First-principles data

* Ca4AsS2Cl [I4/mmm, No. 139]: GGA-PBEsol elastic Debye temperature 394.2 K
* Nb2Ni [P4/nmm, No. 129]: optPBE-vdW volume 15.8 Å³/atom
* BaCuSb [P63/mmc, No. 194], (10-10)-plane biaxial strain: +1.5%: GGA-PBEsol (remark: doubtful) lattice constant c 9.551 Å, strain normal to the (10-10) plane -1.003 %; vs expt.: unstrained BaCuSb (BeZrSi type, P63/mmc): a = 4.614, c = 9.412 Å
* Sc3As2S [P-3m1, No. 164]: LAK volume 20.2 Å³/atom
* Ga2Al4Sb3As3 [P3m1, No. 156]: r²SCAN volume 25.9 Å³/atom
* Pb2Sn3HgTe6 [C2/m, No. 12], uniaxially strained by -0.8% along [010]: GGA-PBEsol calculated band gap 0.00 eV
* Mg2ZrTiO6 [R3], +2.4% biaxial strain in the (11-20) plane, other dimensions held: GGA-PBEsol (remark: doubtful) mean electron mass 3.54 m_e
* MnScSb2 [P-3m1, No. 164]: r²SCAN longitudinal speed of sound in a polycrystal 4.259 km/s, transverse speed of sound in a polycrystal 2.403 km/s, elastic Debye temperature 276.8 K
* CdAl2O4 [P21/m], +2% biaxial strain in the (001) plane, other dimensions held: HSE calculated band gap 4.12 eV
* Ti2Fe3Al [P4/mmm, No. 123]: PET-OMat-S (machine-learned potential) volume 12.5 Å³/atom
* VSe [P63/mmc, No. 194], uniaxially strained by +1.6% along [1-100]: TM (remark: not the ground state) density of states within about 0.2 eV of the Fermi level 0.453 states/eV per atom, mean Fermi velocity 2.983 10⁵ m/s, spin polarisation near the Fermi level 16.37 %, largest spin moment on one atom 2.430 μB
* C22H32O4 [P-1, No. 2]: r²SCAN+D3(BJ) volume 8.0 Å³/atom
* Hf2NbB6 [P6/mmm, No. 191]: r²SCAN-L energy of formation -0.90 eV/atom
* Al6Se5S [P3m1, No. 156]: r²SCAN+D3(BJ) density 3.354 g/cm³, mean distance to the nearest neighbour 2.419 Å, lattice constant a 3.709 Å, lattice constant c 24.47 Å, mean distance from the Al site to its 4 nearest neighbours 2.457 Å
* Ru5Pt4 [I4/mmm, No. 139], uniaxially strained by +3% along [110]: HSE volume 14.2 Å³/atom
* Zr4GeC2Se [P-6m2]: HSE density of states within about 0.2 eV of the Fermi level 0.284 states/eV per atom
* Nb2Co2GaBi [I-42d]: r²SCAN+rVV10 (remark: doubtful) mean electron mass 1.26 m_e
* pyrochlore-type La2Zr2O7, (111)-plane biaxial strain: +1.2%: HSE06+BSE (remark: doubtful) binding energy of the lowest direct exciton 0.460 eV, refractive index at 589 nm with excitons 2.143
* Na2SnBrI3 [I4mm, No. 107]: r²SCAN volume 43.6 Å³/atom
* RbY2TlSe4 [P-6m2, No. 187], +2% (11-20) biaxial strain, out-of-plane dimension fixed: GGA-PBEsol (remark: doubtful) mean electron mass 0.68 m_e
* CuHg2AlTe4 [Pmn21, No. 31], uniaxially strained by -2% along [100]: GGA-PBEsol median energy of the optical transitions 3.168 eV, energy relative to the unstrained cell 2.016 meV/atom, uniaxial stress, positive in tension -1.041 GPa
* MnGeSb2O8 [Cmmm]: r²SCAN (remark: not the ground state) density of states within about 0.4 eV of the Fermi level 0.120 states/eV per atom, spin polarisation near the Fermi level 83.23 %, shear modulus (Hill average) 96.95 GPa, Young's modulus (Hill average) 250.4 GPa, largest spin moment on one atom 4.203 μB, Poisson's ratio (Hill average) 0.291
* Cs2TiClBr5 [I4mm]: LAK (remark: doubtful) mean electron mass 2.40 m_e
* TiPt3S3Te4Se [Cm], +2.4% biaxial strain in the (100) plane, other dimensions held: DFT-LDA density of states within about 0.4 eV of the Fermi level 0.332 states/eV per atom
* CsKH2I4 [I422, No. 97]: HSE volume 40.6 Å³/atom
* CdSnCl6 [R-3, No. 148]: GGA-PBEsol lowest optical phonon at the zone centre (negative if imaginary) 62.25 cm⁻¹
* Cs3NbO4 [Imm2, No. 44], (001)-plane biaxial strain: -1.5%: HSE calculated smallest direct gap 4.805 eV, energy relative to the unstrained cell 1.968 meV/atom, mean in-plane stress, positive in tension -0.679 GPa
* LaTiP2 [R-3m, No. 166]: PET-MAD-S 1.6 (machine-learned potential) volume 20.7 Å³/atom
* AgAl3As2Se2 [P-4m2, No. 115]: PET-OMat-S (machine-learned potential) elastic constant C44 31.58 GPa, Poisson's ratio (Hill average) 0.297, longitudinal speed of sound in a polycrystal 4.708 km/s, transverse speed of sound in a polycrystal 2.531 km/s, elastic Debye temperature 289.8 K
* AuCu2Li [I-4m2, No. 119]: PET-MAD-S 1.6 (machine-learned potential) shear modulus (Hill average) 38.05 GPa, Young's modulus (Hill average) 101.4 GPa, elastic constant C11 136.4 GPa, elastic constant C12 86.62 GPa, elastic constant C13 86.25 GPa, elastic constant C33 120.5 GPa
* C2H4N4 [Cc]: HSE06+D3(BJ) mean electron mass 8.38 m_e
* Mn3Pd4In [I4/mmm], at 8 GPa: DFT-LDA (remark: not the ground state) density of states within about 0.2 eV of the Fermi level 0.595 states/eV per atom, spin polarisation near the Fermi level -48.87 %, largest spin moment on one atom 3.565 μB